Simulation summary

With MACE-MPA-0 (machine-learned potential), we obtain for Fe2BiTiO6 (R3) ((0001) in-plane biaxial strain of +1%) an energy relative to the unstrained cell of 1.621 meV/atom and a mean in-plane stress, positive in tension of 2.148 GPa. With DFT-PBE, we obtain for BaSr2P2O8 (R-3m) (+1.5% biaxial strain in the (0001) plane) a lattice constant a of 5.602 Å, a lattice constant c of 20.32 Å, a density of 4.533 g/cm³, a mean distance to the nearest neighbour of 1.799 Å, a shortest distance from P to its first shell of neighbours of 1.554 Å and a longest distance from P to its first shell of neighbours of 1.566 Å. With DFT (r2SCAN), we obtain for W2NbTaO8 (Pm) (+3% axial strain in the [001] direction) a longest distance from Nb to its first shell of neighbours of 2.080 Å and a mean transverse strain of -1.232 %. With DFT-PBE, we obtain for an atomically thin sheet of TiNiCdTe4 a calculated band gap of 0.00 eV. With MACE-MPA-0 (machine-learned potential), we obtain for Al5V2 (P4/mbm) (-0.5% axial strain in the [100] direction) an energy relative to the unstrained cell of 0.258 meV/atom and a uniaxial stress, positive in tension of -1.055 GPa. Calculations on Nb2O5 (P21/m) with PBE+D3(BJ) yield a calculated band gap of 2.68 eV. Experimentally, Nb2O5 (U3O8 type) has a band gap of 3.3 eV. With hybrid DFT (HSE06), we obtain for an atomically thin sheet of ordered TiSe1.5S0.5 (isotropic in-plane strain of +1.5%) a calculated smallest direct gap of 1.567 eV. With hybrid DFT (HSE06), we obtain for Pb3ZrTi2O9 (Pm) (-1.5% uniaxial strain along [010], other dimensions held) a calculated smallest direct gap of 3.521 eV.